formula; space group; theory; remark; top zone-centre optical mode [cm⁻¹]
Ba3FeTa2O9; P-3m1; CHGNet 0.3.0 (machine-learned potential); without LO-TO splitting; 793
Cr8Ni; I4/mmm; PET-OMat-S (machine-learned potential); without LO-TO splitting; 325